1. HfTi$_{3}$As$_{2}$P$_{2}$ in #156, (11$\bar{2}$0) surface plane, 3.6 Å film: DFT-r2SCAN surface energy per unit area 1.21 J/m^2
2. PbGeSi$_{16}$C$_{2}$ in #8: SevenNet-0 (machine-learned potential) Hill-averaged shear modulus G$_{H}$ 27.34 GPa, aggregate Young's modulus Y (VRH) 73.01 GPa, max. Γ phonon freq. (computed cell) 718.1 cm-1, Voigt-Reuss-Hill Poisson ratio ν$_{VRH}$ 0.335, isotropic aggregate V$_{P}$ 5.870 km s⁻¹, transverse wave speed c$_{T}$ in a polycrystalline solid 2.924 km s⁻¹
3. HfZrTi$_{2}$N$_{4}$ in #166, oxygen substituting for nitrogen (next to 3 Hf and 3 Ti), 6.25% O: DFT-PBEsol density of electronic states g(E) within roughly 0.4 eV on either side of the Fermi level 0.378 states/eV per atom
4. InGa$_{5}$P$_{3}$As$_{3}$ in #156, erbium substituting for indium, 1 in 4: DFT-PBEsol a-axis length 3.938 Å, length of lattice vector c 19.88 Å, mean dopant–neighbour distance over the 4 closest atoms 2.650 Å, change in average atomic volume 0.270 %
5. MnBi$_{2}$GeS$_{6}$ in #146, neutral vacant sulfur site (2-fold site), 30-atom cell, from the pure elements: PET-OMat-S (machine-learned potential) (remark: not the ground state) formation enthalpy 0.78 eV
6. Sr2CdO3 in P-3m1, (11-20) surface, 10.6 Å film: DFT-HSE06 calculated direct gap E$_{g}$,dir 2.849 eV
7. Ir$_{4}$Rh in #166, neutral oxygen interstitial, 35-atom cell: DFT-r2SCAN density of electronic states g(E) within roughly 0.4 eV on either side of the Fermi level 0.949 states/eV per atom
8. BaCaSn, (001) film, about 10 Å thick, with Mg for the outermost Ba: DFT-PBEsol ionization potential 3.18 eV
9. NbRh$_{3}$ in #221, (111) surface plane, 11.1 Å film: HSE12+SOC calculated band gap 0.00 eV
10. Mg4TiSiO8 in C2/m, neutral O vacancy (next to 3 Mg and 1 Ti), 28-atom cell, from the pure elements: DFT-PBEsol formation enthalpy 6.26 eV
11. Ti$_{5}$IrGa$_{2}$ in #139, (100) surface plane, 4.5 Å film: DFT-r2SCAN WF 4.58 eV
12. BaSr$_{2}$CaSb$_{2}$O in #107, (100) surface plane, 7.4 Å film: DFT-r2SCAN surface energy per unit area 0.77 J/m^2
13. TaW3S5Se3 in Cm, neutral S-on-Se antisite (site 1 of 3), 24-atom cell, from the pure elements: HSE06+D3(BJ) (remark: doubtful: it includes the strain energy of another functional's geometry) formation enthalpy -0.43 eV
14. Ni$_{2}$AuIn in #119: MACE-MPA-0 (machine-learned potential) Hill-averaged shear modulus G$_{H}$ 33.17 GPa, aggregate Young's modulus Y (VRH) 91.99 GPa, elastic constant C$_{11}$ 152.9 GPa, elastic constant C$_{12}$ 137.5 GPa, elastic constant C$_{13}$ 115.3 GPa, elastic constant C$_{33}$ 176.2 GPa
15. KLiZnTe$_{2}$ in #12, (110) surface plane, 8.3 Å film: N12-SX CBM depth below vacuum 1.99 eV
16. cubic K₂HfNbO₆ in Fm3̄m, cesium at the potassium position (Cs_K), substitution level 1/8: DFT-PBEsol density of electronic states g(E) within roughly 0.4 eV on either side of the Fermi level 0.530 states/eV per atom
17. TaIr$_{5}$ in #65: DFT (LDA) density of electronic states g(E) within roughly 0.2 eV on either side of the Fermi level 0.584 states/eV per atom
18. RhPt$_{2}$B in #59: DFT-PBEsol calculated band gap 0.00 eV
19. CaGaBSnO$_{6}$ in #146: DFT-r2SCAN heat of formation -2.31 eV atom⁻¹
20. CoPt$_{2}$Al$_{4}$ in #166, (10$\bar{1}$1) surface plane, 10.7 Å film: DFT-PBEsol density of electronic states g(E) within roughly 0.2 eV on either side of the Fermi level 0.228 states/eV per atom
21. IrSiTe in #14, (001) surface plane, 14.5 Å film: DFT-HSE06 calculated band gap 0.00 eV
22. Cs$_{2}$NaScH$_{6}$ in #225: WC elastic constant C$_{44}$ 19.44 GPa, Voigt-Reuss-Hill Poisson ratio ν$_{VRH}$ 0.204, isotropic aggregate V$_{P}$ 3.549 km s⁻¹, transverse wave speed c$_{T}$ in a polycrystalline solid 2.164 km s⁻¹, elastic Debye temperature θ$_{D}$ 273.9 K
23. Nb$_{3}$Co in #223, rhodium substituting for cobalt, 1 in 8: DFT-r2SCAN density of electronic states g(E) within roughly 0.4 eV on either side of the Fermi level 0.925 states/eV per atom
24. SrCO$_{3}$ in #40: MACE-MPA-0 (machine-learned potential) heat of formation -2.42 eV atom⁻¹ [experiment: SrCO3 (strontianite, Pnma): formation enthalpy -1218.7 kJ/mol, or -2.5262 eV/atom (298 K)]